Simulation summary

amorphous InGaZnO₄ with a low mass density of 5.24 g cm⁻³, Ga atom (neighbours O at 1.82, 1.82 and 1.83 Å; H at 1.63 Å; nearest metal Zn at 2.66 Å; 1.63 Å from the defect) at interstitial H (charge -1; as H on metal; nearest metals Ga at 1.6 Å, Zn at 1.7 Å, In at 3.3 Å, Ga at 3.4 Å and In at 3.4 Å)
functional: HSE06 on r²SCAN geometries
remark: such values missed their lab check; a learned potential made the glass; usually not the lowest form at this charge; the sign means little, as η is near 1
⁷¹Ga QCC (C_Q): -8.0 MHz
asymmetry parameter η of the electric field gradient tensor: 0.89

gas-phase reaction HF + Si(OCH3)(OSiH3)3 → CH3OH + SiF(OSiH3)3, second reactant: a molecular model of a methoxy group; surface modeled: silica
functional: PW6B95-D3(BJ)//ωB97X-D3(BJ)
remark: not checked against measurements
molar reaction enthalpy ΔrH at T = 298 K: -36.5 kJ mol⁻¹

fragmentation of a C6 chain adsorbed on Ir(211) into 2 surface-bound CCC species, chain-C6: a chain of bare carbon atoms
functional: harmonic transition-state theory on RPBE//rev-vdW-DF2
remark: a much lower path may exist
log10 kf(200 °C) in s⁻¹: -3.3
log10 kf(300 °C) in s⁻¹: -0.3
log10 kf(400 °C) in s⁻¹: 1.9
log10 of the backward rate constant in site⁻¹ s⁻¹ at 300 °C and unit coverages: -5.1

TiN(111), with a full layer of O in the places of the next N, and H on one O in three, carrying the product of O-H* + MoCl5 → O-MoCl4* + HCl, reaction MoCl4* + H2 → MoHCl3* + HCl, supercell area of 0.93 nm²
functional: optB88-vdW//r²SCAN+rVV10
remark: not checked against measurements; a higher saddle may lie on the way; an unconfirmed saddle; the precursor's own reaction is doubtful
ETS − E(separated reactants): 0.96 eV

cubic W (Im3̄m), [11̄1]-oriented step edge on the (110) face, no reconstruction, monolayer-high, from the (5 4 1̄) vicinal surface with 11.6 Å wide terraces
functional: r²SCAN+rVV10 on rescaled PBEsol geometries
remark: this method missed its lab check
step energy per repeat unit along the edge: 580 meV
E_step per unit length: 211.4 meV/Å

(101)-oriented α-cristobalite SiO₂ with surface Si–H species at an areal density of 4.9 nm⁻², reaction Si-H* + HfCl4 → Si-Cl* + HfHCl3, supercell area of 1.63 nm²
functional: HSE06-D3(BJ)//r²SCAN+rVV10
remark: r2SCAN+rVV10 missed its lab check on barriers
barrier height measured from the adsorbed state: 1.07 eV
ETS − E(separated reactants): 0.52 eV

otherwise adsorbate-free Si₀.₅Ge₀.₅(001) 2×1 surface, epitaxially strained to Si (−2.0%), reaction Cl* + H* → HCl(g) (recombinative desorption) at the two atoms of one dimer (Ge-Cl and Ge-H), surface supercell of 2.36 nm²
functional: HSE06-D3(BJ)//r²SCAN+rVV10
remark: not checked against measurements; one random arrangement of the alloy; the reference surface relaxed to a lower form
ΔE_rxn (separated products): 1.82 eV
ΔEr to the adsorbed product state, prior to desorption: 1.58 eV
product desorption energy: 0.25 eV

bond scission of adsorbed CHCHCCH that gives CHCHCC* and H* on ruthenium (101̄5)
functional: RPBE//rev-vdW-DF2
reaction barrier measured from the adsorbed reactant: 0.43 eV

F_O in a-Ga₂O₃, in place of an O atom that had three Ga nearest neighbors at 1.81, 1.89 and 1.90 Å
functional: HSE06 (relaxed in HSE06)
remark: a learned potential made the glass; not checked against measurements; one site in one model; the ion has left its site, so it's more like an interstitial near a neutral vacancy
(+/−) charge transition level below the CBM: 0.23 eV

aqueous cleavage of the Si-H bond of Si(SiH3)3-H (a cluster model of silicon) by HF with acetic acid, with 3 extra waters treated explicitly, 1 mol L⁻¹ preassembled etchant, direct pathway involving no adduct
functional: ωB97M-V/SMD//B3LYP-D4
remark: this method missed its lab check
gas-phase electronic component of the free-energy barrier at 25 °C: 62.6 kJ mol⁻¹
contribution of implicit solvation to the free energy of activation at 25 °C: -20.0 kJ mol⁻¹
contribution of the zero-point energy change to the free energy of activation at 25 °C: -7.1 kJ mol⁻¹
thermal contribution to the activation enthalpy (excluding zero-point energy) at 25 °C: 1.6 kJ mol⁻¹
ΔG‡ − ΔH‡ at 25 °C (entropic term, −TΔS‡): 52.2 kJ mol⁻¹

*CH₂CH → *CH₂C + *H on CoSi₂(111) (Si-terminated)
functional: harmonic transition-state theory on RPBE//rev-vdW-DF2
log10 kf(200 °C) in s⁻¹: 3.5
log10 kf(300 °C) in s⁻¹: 5.3
log10 kf(400 °C) in s⁻¹: 6.6
log10 of the backward rate constant in site⁻¹ s⁻¹ at 300 °C and unit coverages: 8.6

interfacial Si dangling bond (O₂Si back-bonds) at the Si(001)/SiO₂ interface, structural model 2, 0.9 Å into the amorphous SiO2 from interface 1, total charge 0, reaction: Si• + H2O → Si-OH + H
functional: DFT-HSE06
remark: one path at one site in one model; the bonds that change differ from those named; not checked against measurements
activation energy for the reverse reaction, Ea,r: 0.65 eV

polar orthorhombic (Pca21) ZrO₂ with Si on 6.25% of the cation sites, epitaxial constraint: polar phase (001), biaxial strain 0%, orientation of lowest energy for this phase, 1 SQS, Zr₃₀Si₂O₆₄
functional: r²SCAN+rVV10
effective coordination number of Si: 4.8
average bond length of Si: 1.733 angstrom
effective coordination number of Zr: 6.4
average bond length of Zr: 2.131 angstrom
effective coordination number of O: 3.0
average bond length of O: 2.082 angstrom

Si, Ge_Si–Vac_Si pair, total magnetic moment 0 μB for q = 0 and 1 μB for q = -1, metastable configuration at q = -1
functional: HISS
remark: the spin is unsure; a lower electronic state was found; such barriers missed their lab check, and real ones can be far lower
Marcus activation energy for electron capture by the defect in charge state 0: 0.07 eV

cubic RuAl (Pm3̄m), freestanding (110) thin film (t = 1.9 nm), 9 atomic layers thick, top surface covered by an ordered oxygen overlayer at 7.9 atoms nm⁻²
functional: RPBE on rescaled r²SCAN geometries
remark: functionals differ widely on its moments
highest atom-resolved magnetic moment: 0.00 Bohr magnetons

amorphous In-Ga-Zn oxide (In:Ga:Zn = 5:1:3), O atom (bonded to 2 In, 1 Ga and 1 Zn; 3.92 Å from the defect) at interstitial H (charge -1; as a hydroxyl; nearest metals In at 2.5 Å, In at 2.6 Å, In at 2.6 Å, In at 2.7 Å and Zn at 3.4 Å)
functional: LAK on r²SCAN geometries
remark: such values missed their lab check; a learned potential made the glass; it may ionize in a larger cell; metals trap two of the electrons, and in HSE06 such forms are almost never as stable as charge +1; includes a lasting rearrangement of the glass; the sign means little, as η is near 1
C_Q(¹⁷O): 1.11 MHz